DFT results

We ran r²SCAN on Ru substituting for Ir (13-fold site) in Ti2Ir6B (P4/mmm) (1 in 24) and found that its energy of substitution is 0.20 eV.

When a Zn dopant on a Cu site in Cu2AgI4 (P-42m) (1 out of 8) is calculated with GGA-PBEsol, the energy of substitution is -1.15 eV.

We ran GGA-PBEsol on a Pb dopant on an Al site (next to 7 Al, 6 Fe and 1 La) in Al7Fe5La (C2) (1 out of 14) and found that its energy of substitution is 1.39 eV.

We ran GGA-PBEsol on Te substituting for Se (5-fold site) in CaY2Se4 (P2/m) (1 in 16) and found that its energy of substitution is 0.92 eV.

When C substituting for B (next to 1 As and 3 P) in B7P2As3Sb2 (R3m) (1 in 28) is calculated with r²SCAN, the energy of substitution is 3.03 eV.

When S substituting for Sb (site 6 of 8) in In3GaSb4 (Cm) (1 in 24) is calculated with DFT-LDA (remark: doubtful: it includes the strain energy of another functional's geometry), the energy of substitution is -0.61 eV.

We ran PET-OMAD-S (machine-learned potential) on a Pb dopant on a Pd site in cubic palladium diselenide (1 out of 8) and found that its energy of substitution is 0.86 eV.

We ran r2SCAN+rVV10 on a Sb dopant on a Mo site (site 3 of 3) in Mo3TiS5Se3 (Cm) (1 out of 6) and found that its energy of substitution is 3.92 eV.